Computed values

Sc$_2$ZrGeO$_7$ [Cmc2$_1$] was studied in DFT (LDA), where its calculated band gap equals 1.73 eV.